First-principles data

When an F atom (in F2S; bonded to S; F-S 1.62 Å) of reacted SF4 (split into F2S (on Ni) and 2 × F (on Si)) on clean (010)-oriented NiSi surface (Pnma convention, b shorter than a and c) (adsorbed at a surface density of 0.89 × 10¹⁴ per cm²) is calculated with r2SCAN on r2SCAN+rVV10 geometries (remark: the thin slab distorts; the surface is metastable, as it has a lower form; other products may be lower), the ground-state Bader charge of F is -0.67 e, the final-state partial charge on F from Bader analysis, including the charge of the core hole is -0.01 e and the Bader electron gain ΔN of the adsorbate in response to core ionization (overestimates the transferred charge) is 0.76. When an F atom (in C4F3; bonded to C; F-C 1.30 Å) of reacted hexafluorobutadiene (split into 3 × F (on Al) and C4F3 (on Al and N)) on AlN(10-10) (clean surface) (adsorbed at a surface density of 1.08 × 10¹⁴ per cm²) is calculated with r2SCAN on r2SCAN+rVV10 geometries (remark: other products may be lower), the ground-state Bader charge of F is -0.63 e, the final-state partial charge on F from Bader analysis, including the charge of the core hole is 0.06 e and the Bader electron gain ΔN of the adsorbate in response to core ionization (overestimates the transferred charge) is 0.46. When an F atom (bonded to Hf of the surface) of reacted HF (split into F (on Hf) and H (on O)) on monoclinic HfO2(001) hydroxylated to 7.6 bridged OH groups/nm² (adsorbed at a surface density of 0.95 × 10¹⁴ per cm²) is calculated with r2SCAN on r2SCAN+rVV10 geometries (remark: other products may be lower), the ground-state Bader charge of F is -0.75 e, the final-state partial charge on F from Bader analysis, including the charge of the core hole is 0.01 e and the Bader electron gain ΔN of the adsorbate in response to core ionization (overestimates the transferred charge) is 0.24. We ran r2SCAN on r2SCAN+rVV10 geometries on an F atom (bonded to Mo; F-Mo 1.83 Å; one of 2 alike) of intact adsorbed MoF6 on clean anatase TiO2(101) surface (adsorbed at a surface density of 0.86 × 10¹⁴ per cm²) (remark: at best metastable, as a reacted form is lower) and found that its ground-state Bader charge of F is -0.53 e, its final-state partial charge on F from Bader analysis, including the charge of the core hole is 0.05 e, its Bader electron gain ΔN of the adsorbate in response to core ionization (overestimates the transferred charge) is 0.25 and its range of initial-state F 1s core-level shifts among like atoms (max − min) is 0.07 eV. We ran r2SCAN on r2SCAN+rVV10 geometries on an F atom (bonded to Si of the surface) of reacted BF3 (split into BF2 (on N and Si) and F (on Si)) on bare (0001) β-Si3N4 (adsorbed at a surface density of 0.67 × 10¹⁴ per cm²) (remark: the surface is metastable, as it has a lower form; other products may be lower) and found that its ground-state Bader charge of F is -0.84 e, its final-state partial charge on F from Bader analysis, including the charge of the core hole is -0.02 e and its Bader electron gain ΔN of the adsorbate in response to core ionization (overestimates the transferred charge) is 0.17. When an added F atom (bonded to 2 Hf at 2.08 to 2.25 Å and 1 Zr at 2.22 Å; 3.8 Å into the orthorhombic Hf0.5Zr0.5O2 from the electrode's outer plane that the polarization points towards) at F on O's site (3.8 Å into the orthorhombic Hf0.5Zr0.5O2 from the electrode's outer plane that the polarization points towards) in a stack of TiN(111)/orthorhombic Hf0.5Zr0.5O2/TiN(111) stack with 5.6 additional O atoms per nm² is calculated with DFT-r2SCAN (remark: one small model of the interface; the oxide has a head-to-head domain wall), the ground-state Bader charge of F is -0.81 e. We ran DFT-r2SCAN on a lanthanum–fluorine defect pair (La_Ca–F_i) in fluorite calcium fluoride (charge state 0) and found that its F Bader charge (one atom, 1.2 Å from the defect center) is -0.82 e, its average net Bader charge of 4 fluorine atoms at a distance of 2.1 Å from the defect centre is -0.82 e, its average net Bader charge of 2 calcium atoms at a distance of 3.0 Å from the defect centre is 1.70 e, its average net Bader charge of 4 fluorine atoms at a distance of 3.3 Å from the defect centre is -0.84 e and its average net Bader charge of 4 fluorine atoms at a distance of 3.4 Å from the defect centre is -0.84 e. We ran r2SCAN on r2SCAN+rVV10 geometries on an F atom (bonded to Cl; accepting an H bond from N; one of 3 alike) of intact adsorbed ClF3 on NH2/H-terminated Si(100)-(2×1) (one of each per dimer, all NH2 on the same side of the dimer row) (adsorbed at a surface density of 0.85 × 10¹⁴ per cm²) (remark: at best metastable, as a reacted form is lower; less sure, as electrons probably drifted into a level that the hole pulls down) and found that its final-state partial charge on F from Bader analysis, including the charge of the core hole is 0.03 e and its Bader electron gain ΔN of the adsorbate in response to core ionization (overestimates the transferred charge) is 0.25. When an F atom (bonded to C, and to Zr of the surface; F-C 1.44 Å, F-surface Zr 2.56 Å; one of 2 alike) of intact adsorbed hexafluorobutadiene on bare (-111) surface of monoclinic ZrO2 (adsorbed at a surface density of 0.75 × 10¹⁴ per cm²) is calculated with r2SCAN on r2SCAN+rVV10 geometries (remark: at best metastable, as a reacted form is lower), the ground-state Bader charge of F is -0.67 e, the final-state partial charge on F from Bader analysis, including the charge of the core hole is 0.03 e, the Bader electron gain ΔN of the adsorbate in response to core ionization (overestimates the transferred charge) is 0.24 and the range of initial-state F 1s core-level shifts among like atoms (max − min) is 0.24 eV. When interstitial fluorine diffusion in cubic niobium carbide in No. 225 (highest transition state on the 3D diffusion pathway, F neighbors C ×1 and Nb ×3, host C moved off-lattice, with F dislodging one C and taking its place in the equilibrium geometry) is calculated with DFT-r2SCAN, the partial charge on fluorine from Bader analysis is -0.78 e and the Bader atomic volume of fluorine is 7.7 Å³. We ran r2SCAN on r2SCAN+rVV10 geometries on an F atom (in F5W; bonded to W; F-W 1.89 Å) of the adsorbed product of the step WF6 → WF5* + F* on adsorbate-free Rh(111) (adsorbed at a surface density of 1.01 × 10¹⁴ per cm²) (remark: the product may have lower forms; a charge-transfer final state, so the main line may lie higher) and found that its final-state partial charge on F from Bader analysis, including the charge of the core hole is 0.02 e and its Bader electron gain ΔN of the adsorbate in response to core ionization (overestimates the transferred charge) is 0.83. When an F atom (bonded to Pt of the surface; one of 2 alike) of reacted F2 (split into 2 × F (on Pt)) on adsorbate-free Pt(111) (adsorbed at a surface density of 0.94 × 10¹⁴ per cm²) is calculated with r2SCAN on r2SCAN+rVV10 geometries (remark: other products may be lower), the ground-state Bader charge of F is -0.53 e, the final-state partial charge on F from Bader analysis, including the charge of the core hole is 0.01 e and the Bader electron gain ΔN of the adsorbate in response to core ionization (overestimates the transferred charge) is 0.48. We ran r2SCAN on r2SCAN+rVV10 geometries on an F atom (bonded to Al of the surface; F-surface Al 1.64 Å) of the adsorbed product of the step WF5* → WF4* + F* (earlier: WF6 dissociates at its bond to F) on bare α-Al2O3(0001) (coverage 0.73 per nm²) (remark: the product may have lower forms) and found that its ground-state Bader charge of F is -0.85 e, its final-state partial charge on F from Bader analysis, including the charge of the core hole is 0.02 e and its Bader electron gain ΔN of the adsorbate in response to core ionization (overestimates the transferred charge) is 0.15. When a fluorine interstitial defect (F_i) in tetragonal molybdenum disilicide in No. 139 (another low-energy site, F with 1 Si and 2 Mo neighbors, 1.07 Å from the nearest ideal Si lattice position) is calculated with DFT-r2SCAN, the partial charge on fluorine from Bader analysis is -0.96 e and the Bader atomic volume of fluorine is 7.8 Å³. When an F atom (bonded to C; one of 6 alike) of intact adsorbed hexafluoroacetylacetone (enol) on fluorinated ZnO(10-10) surface of wurtzite, 11.9 F per nm² (adsorbed at a surface density of 0.75 × 10¹⁴ per cm²) is calculated with r2SCAN on r2SCAN+rVV10 geometries (remark: the surface is metastable, as it has a lower form; at best metastable, as a reacted form is lower; a bond of the surface opens), the ground-state Bader charge of F is -0.65 e, the final-state partial charge on F from Bader analysis, including the charge of the core hole is 0.08 e, the Bader electron gain ΔN of the adsorbate in response to core ionization (overestimates the transferred charge) is 0.08 and the range of initial-state F 1s core-level shifts among like atoms (max − min) is 0.17 eV. We ran r2SCAN on r2SCAN+rVV10 geometries on an F atom (bonded to Ti of the surface; one of 3 alike) of reacted SF4 (split into S (on Si and Ti), 3 × F (on Ti) and F (on Si and Ti)) on bare C54-phase TiSi2(001) (adsorbed at a surface density of 0.64 × 10¹⁴ per cm²) (remark: the thin slab distorts; the surface is metastable, as it has a lower form; other products may be lower) and found that its ground-state Bader charge of F is -0.67 e, its final-state partial charge on F from Bader analysis, including the charge of the core hole is 0.00 e and its Bader electron gain ΔN of the adsorbate in response to core ionization (overestimates the transferred charge) is 0.37. When a fluorine–phosphorus defect pair (F_O–P_Si) in zircon (ZrSiO4) (charge 0, atom: F with 2 Zr at 2.08 to 2.22 Å and 2 O at 2.41 to 2.47 Å, part of the defect) is calculated with DFT-r2SCAN, the ground-state Bader charge of F is -0.76 e. We ran DFT-r2SCAN on an added F atom (bonded to 5 Ti at 2.05 to 2.09 Å; 2.1 Å into the electrode from the electrode's outer plane) at F on C's site (2.1 Å into the electrode from the electrode's outer plane) in a stack of monoclinic HfO2(001) film with Ti3AlC(001) top and bottom electrodes (remark: one small model of the interface; includes a wider rearrangement of the stack; the stack's own moments are left out) and found that its ground-state Bader charge of F is -0.91 e. We ran DFT-r2SCAN on an extra F atom in amorphous Ta4N (in one cell, at the most stable site, with nearby atoms Ta 2.04, Ta 2.35, Ta 2.40 Å away) (remark: a learned potential made the glass) and found that its F net atomic charge (Bader partitioning) is -0.79 e, its estimated fluorine partial volume v_F is 4.6 Å³ and its max. host atom displacement (N moves most) is 0.55 Å. When an F atom (in F5W; bonded to W) of the adsorbed product of the step O-H* + WF6 → O-WF5* + HF on hydroxylated β-Ga2O3(010) (5.8 terminal OH/nm², 5.8 bridging OH/nm²) (adsorbed at a surface density of 0.73 × 10¹⁴ per cm²) is calculated with r2SCAN on r2SCAN+rVV10 geometries (remark: the product may have lower forms; less sure, as electrons probably drifted into a level that the hole pulls down), the final-state partial charge on F from Bader analysis, including the charge of the core hole is 0.05 e and the Bader electron gain ΔN of the adsorbate in response to core ionization (overestimates the transferred charge) is 0.28. We ran DFT-r2SCAN on an aluminum–fluorine defect pair (Al_Si–F_O) in tetragonal hafnium silicate in No. 141 (charge 0, atom: F with 1 Al at 1.76 Å and 2 Hf at 2.18 to 2.43 Å, part of the defect) and found that its ground-state Bader charge of F is -0.84 e. We ran r2SCAN on r2SCAN+rVV10 geometries on an F atom (bonded to S; F-S 1.57 Å; one of 2 alike) of intact adsorbed SF4 on (111) surface of iridium with 25% of its fcc hollows occupied by oxygen in a 2×2 superstructure (adsorbed at a surface density of 0.98 × 10¹⁴ per cm²) (remark: at best metastable, as a reacted form is lower) and found that its ground-state Bader charge of F is -0.65 e, its final-state partial charge on F from Bader analysis, including the charge of the core hole is 0.01 e, its Bader electron gain ΔN of the adsorbate in response to core ionization (overestimates the transferred charge) is 0.69 and its range of initial-state F 1s core-level shifts among like atoms (max − min) is 0.11 eV. We ran DFT-r2SCAN on a fluorine interstitial defect (F_i) in hexagonal Ta2AlC in No. 194 (ground-state configuration, F adjacent to 3 Al and 2 Ta) and found that its partial charge on fluorine from Bader analysis is -1.01 e and its Bader atomic volume of fluorine is 10.3 Å³. We ran r2SCAN on r2SCAN+rVV10 geometries on an F atom (bonded to P of the surface) of reacted SF6 (split into F3S (with no bond to the surface), 2 × F (on In) and F (on P)) on InP(110) (clean surface) (adsorbed at a surface density of 0.68 × 10¹⁴ per cm²) (remark: other products may be lower) and found that its ground-state Bader charge of F is -0.81 e, its final-state partial charge on F from Bader analysis, including the charge of the core hole is -0.05 e and its Bader electron gain ΔN of the adsorbate in response to core ionization (overestimates the transferred charge) is 0.21. When Al on Si's site next to interstitial F in 4H-SiC in P63mc (4H polytype, charge 0, on the Si site with 4 C at 1.88 to 1.89 Å, atom: F with 1 C at 1.46 Å and 1 Al at 1.72 Å, part of the defect) is calculated with DFT-r2SCAN, the ground-state Bader charge of F is -0.79 e. We ran DFT-r2SCAN on F migration by the interstitial mechanism in Ni2Al3 in P-3m1 (at the highest saddle for diffusion in three dimensions, F next to 2 Al, host Ni/Al displaced off the lattice sites) and found that its partial charge on fluorine from Bader analysis is -1.01 e and its Bader atomic volume of fluorine is 11.7 Å³. When F on S's site next to Nb on Mo's site in 2H-MoS2 in P63/mmc (2H polytype, at the measured lattice, charge 0, atom: F with 2 Mo at 2.21 Å, 1 Nb at 2.22 Å and 1 S at 2.82 Å, part of the defect) is calculated with DFT-r2SCAN, the ground-state Bader charge of F is -0.72 e.